Calculated properties

Q: What does HISS give for the (11-20) surface of Ba2Pt6SiAs [R-3m] (10.0 Å film) (remark: doubtful: it includes the strain energy of another functional's geometry)?
A: The γ_surf is 0.92 J m-2.

Task: estimate the r2SCAN result for an antimony dopant on a bismuth site (site 1 of 2) in SiBi₄Te₇ [P3̄m1] (1 in 16) (remark: doubtful: it includes the strain energy of another functional's geometry).
Answer: substitution energy E_sub 0.29 eV

Q: What does r2SCAN give for a neutral In-on-Au antisite (site 2 of 6) in Au12AgIn3 [Amm2] (32-atom cell)?
A: The DOS near EF (about ±0.4 eV) is 0.286 states/eV per atom.

Q: What does r2SCAN give for Rh₅Mg₄Ge [P4/mmm]?
A: The cell length a is 3.060 Å, the lattice parameter c is 15.49 Å, the mass density is 7.837 g/cm³, the mean distance to the closest neighbouring atom is 2.627 Å and the shortest interatomic distance is 2.575 Å.